Computed values

formula & functional & valence band offset ΔE_v (positive if lower in Zn3Mo2O9) [eV] & conduction band offset ΔE_c (positive if lower in Zn3Mo2O9) [eV] \\
\hline
P212121 Ag2GeO3(001) on P21/m Zn3Mo2O9(10-2) & r²SCAN+rVV10 with HSE06 band edges & 1.33 & -1.83 \\